PBE+U predicts that BiCu2InO4 (P2/m, no. 10) has a hole conductivity effective mass (directional harmonic mean) of 1.277 mₑ.
LDA predicts that a freestanding sheet of CdI2 (isotropic in-plane strain of -2%) has a hole conductivity effective mass (directional harmonic mean) of 0.542 mₑ, a strain energy per atom of 5.403 meV atom⁻¹ and an average in-plane stress (tensile positive) of -0.895 N/m.
GGA-PBEsol gives ordered Ge0.1Si0.9 (I-4m2, no. 119) (uniaxial strain ∥ [100]: +1.6%, transverse dimensions constant) a hole conductivity effective mass (directional harmonic mean) of 0.208 mₑ, a strain energy per atom of 2.827 meV atom⁻¹ and a uniaxial stress (tension positive) of 2.789 GPa.
GGA-PBE gives ordered Sn0.5Si0.5O2 (C2/m, no. 12) (remark: doubtful) a hole conductivity effective mass (directional harmonic mean) of 2.794 mₑ.
GFN1-xTB (tight binding) predicts that 8H-SiC (-0.75% isotropic strain within the (0001) plane) has a hole conductivity effective mass (directional harmonic mean) of 1.019 mₑ, a strain energy per atom of 1.973 meV atom⁻¹ and a half-trace of the in-plane stress tensor (compression negative) of -3.784 GPa. As measured, unstrained SiC (4H, P63mc) has a hole mass of 1 m_e (density-of-states).
LDA gives Cs2CaH2Cl2 (P4/mmm, no. 123) a hole conductivity effective mass (directional harmonic mean) of 2.109 mₑ.
r²SCAN predicts that NaLaHf2O6 (Amm2, no. 38) has a hole conductivity effective mass (directional harmonic mean) of 1.419 mₑ.
GGA-PBEsol predicts that ordered In0.5Sc0.25Al0.25N (R3m, no. 160) (remark: doubtful) has a hole conductivity effective mass (directional harmonic mean) of 0.604 mₑ.
PBEsol+D3(BJ) gives rutile ZnF2 (P42/mnm) (+1.6% uniaxial strain along [100]) (remark: doubtful) a hole conductivity effective mass (directional harmonic mean) of 3.033 mₑ.
LDA predicts that Ba2ZnGe2O7 (P-421m, no. 113) has a hole conductivity effective mass (directional harmonic mean) of 3.045 mₑ.
GGA-PBE predicts that CsAgF2 (R-3m, no. 166) (remark: doubtful) has a hole conductivity effective mass (directional harmonic mean) of 2.652 mₑ.
GGA-PBE predicts that AlIn5P6 (Cm, no. 8) has a hole conductivity effective mass (directional harmonic mean) of 0.157 mₑ.
PBE+U+D3(BJ) predicts that ordered CuIn0.5Al0.5O2 (P-3m1, no. 164) (remark: doubtful) has a hole conductivity effective mass (directional harmonic mean) of 2.110 mₑ.
LDA+U predicts that NaLaTi2O6 (P4/mmm, no. 123) (remark: doubtful) has a hole conductivity effective mass (directional harmonic mean) of 1.191 mₑ.
PBE+D3 gives ordered AlTe0.5Se0.5 (R3m, no. 160) a hole conductivity effective mass (directional harmonic mean) of 0.355 mₑ, a G_Hill of 16.26 GPa, an aggregate Young's modulus Y (VRH) of 41.04 GPa, an elastic constant C11 of 80.27 GPa and an elastic constant C12 of 20.88 GPa.
TPSS gives PbCaTiZrO6 (F-43m, no. 216) (remark: doubtful) a hole conductivity effective mass (directional harmonic mean) of 1.461 mₑ.
GLLB-SC predicts that CdZn3S2Se2 (P3m1) (-3.6% biaxial strain in the (0001) plane) has a hole conductivity effective mass (directional harmonic mean) of 0.414 mₑ.
r2SCAN+rVV10 predicts that ScAlBN3 (Cmcm, no. 63) (in the unit cell of GaAlBN3) (remark: doubtful) has a hole conductivity effective mass (directional harmonic mean) of 0.946 mₑ.
r2SCAN+D3(BJ) gives Hf2ZrS5Se (P3m1) a hole conductivity effective mass (directional harmonic mean) of 0.334 mₑ.
GGA-PBE gives Ge2SeSO6 (Pm, no. 6) a hole conductivity effective mass (directional harmonic mean) of 1.994 mₑ.
GGA-PBE predicts that a sheet of CaH4ZnO4 (+0.5% biaxial strain in its plane) (remark: doubtful) has a hole conductivity effective mass (directional harmonic mean) of 1.305 mₑ.
GGA-PBEsol gives MgZnPI (P3m1) a hole conductivity effective mass (directional harmonic mean) of 0.506 mₑ, a G_Hill of 11.25 GPa, an aggregate Young's modulus Y (VRH) of 30.09 GPa, an elastic constant C11 of 65.75 GPa and an elastic constant C12 of 39.14 GPa.
GGA-PBE gives ordered Sc0.5Al0.5N (P3m1, no. 156) (remark: doubtful) a hole conductivity effective mass (directional harmonic mean) of 5.608 mₑ.
GGA-PBE gives Ga2O3 (Pbcn, no. 60) (remark: doubtful) a hole conductivity effective mass (directional harmonic mean) of 2.135 mₑ.
GGA-PBEsol gives ordered In0.5Al0.5Sb (Cm, no. 8) (uniaxial strain ε = +2% along [001]) a hole conductivity effective mass (directional harmonic mean) of 0.087 mₑ, a strain energy per atom of 2.168 meV atom⁻¹ and a uniaxial stress (tension positive) of 1.107 GPa.
LDA predicts that CdSc2S4 (P1, no. 1) (remark: doubtful) has a hole conductivity effective mass (directional harmonic mean) of 1.405 mₑ.
GGA-PBEsol gives cassiterite (SnO2) (-0.75% isotropic strain within the (110) plane) a hole conductivity effective mass (directional harmonic mean) of 1.377 mₑ, a strain energy per atom of 2.469 meV atom⁻¹ and a half-trace of the in-plane stress tensor (compression negative) of -3.973 GPa.
rSCAN predicts that ordered AlP0.25As0.75 (Cm, no. 8) (in the unit cell of Ga4PAs3) has a hole conductivity effective mass (directional harmonic mean) of 0.290 mₑ.
LDA gives Cd2ZnCl6 (C2/m, no. 12) (-0.8% isotropic strain within the (010) plane) (remark: doubtful) a hole conductivity effective mass (directional harmonic mean) of 1.587 mₑ.
MS2 gives ordered Ga0.5Al0.5P (P3m1, no. 156) (uniaxial strain ε = +0.75% along [11-20]) a hole conductivity effective mass (directional harmonic mean) of 0.342 mₑ, a strain energy per atom of 0.498 meV atom⁻¹ and a uniaxial stress (tension positive) of 1.043 GPa.
PBEsol+U predicts that NaCuO (I4/mmm, no. 139) has a hole conductivity effective mass (directional harmonic mean) of 2.495 mₑ.
GGA-PBEsol predicts that Ga2BAl3N6 (P31m, no. 157) has a hole conductivity effective mass (directional harmonic mean) of 0.589 mₑ.